{"compound": "Sb4S3Se3", "space_group": "Pmc21", "system": "sheet, 2 layers", "method": "MACE-MPA-0+D3(BJ) (machine-learned potential)", "cleaving energy [J m⁻²]": 0.55}
{"compound": "Sc3S2N", "space_group": "No. 71", "method": "DFT-PBEsol", "volume [A^3/atom]": 15.1}